Calculated properties

[r2SCAN] BaAg2Zn4 [I4/mmm]: mean Bader charge (Ba) = 1.11 e, mean Bader charge (Ag) = -0.31 e, mean Bader charge (Zn) = -0.12 e
[r2SCAN] TbNi4As2 [P42/mnm]: mean Bader charge (Tb) = 1.60 e, mean Bader charge (Ni) = -0.04 e, mean Bader charge (As) = -0.71 e
[r2SCAN+U] In3MoO7 [P21]: mean Bader charge (In) = 1.99 e, mean Bader charge (Mo) = 2.69 e, mean Bader charge (O) = -1.24 e
[r2SCAN+rVV10] InGeS3 [P-31m]: mean Bader charge (In) = 1.38 e, mean Bader charge (Ge) = 1.05 e, mean Bader charge (S) = -0.81 e
[r2SCAN+U] SrUCl6 [R-3]: mean Bader charge (Sr) = 1.66 e, mean Bader charge (U) = 2.46 e, mean Bader charge (Cl) = -0.69 e
[r2SCAN] La8Ir2Pt3 [C2/m]: mean Bader charge (La) = 1.19 e, mean Bader charge (Ir) = -2.04 e, mean Bader charge (Pt) = -1.82 e
[r2SCAN+rVV10] Tl2ReBr2Cl4 [I4/mmm]: mean Bader charge (Tl) = 0.78 e, mean Bader charge (Re) = 1.70 e, mean Bader charge (Br) = -0.48 e, mean Bader charge (Cl) = -0.58 e
[r2SCAN] MgPdGa5 [P4/mmm]: mean Bader charge (Mg) = 1.62 e, mean Bader charge (Pd) = -0.92 e, mean Bader charge (Ga) = -0.14 e